PBEsol run on Ti4InC2P in P-6m2, (11-20) surface, 6.2 Å film finished: density of states within about 0.2 eV of the Fermi energy = 0.633 states/eV per atom